Q: What does r2SCAN+rVV10 give for a short-circuited TiN(111)/Hf0.5Zr0.5O2(001)/TiN(111) capacitor with a polar Pca2_1 film and Ti-terminated electrodes (8 cation planes (ordered alloy), rock-salt TiN under strain to fit the film, abrupt single-domain interfaces, polarization taken relative to cubic fluorite, Pt for the metal of the electrode's first plane at the top interface, polarized toward the top interface) (remark: not checked against measurements)?
A: The mean out-of-plane polar cation-anion offset in the bulk is 0.29 Å.

Q: What does r2SCAN+rVV10 give for a short-circuited VN(111)/Al0.86B0.14N(0001)/VN(111) capacitor with a wurtzite film and N-terminated electrodes (monodomain ordered-alloy slab of 8 cation planes, minority cations forming zigzag chains, NaCl-structure VN strained to be commensurate with the slab) (remark: not checked against measurements)?
A: The mean out-of-plane polar cation-anion offset in the bulk is 0.56 Å.